Computed values

Crystal	System	Theory	Computed gap between the highest occupied and lowest unoccupied levels [eV]	Total spin moment m_s of the cell [μ_B]	Largest local magnetic moment (spin contribution) [μ_B]
argutite (germanium(IV) oxide)	W dopant on a Ge site, 1 out of 16	HISS	2.200	2	1.083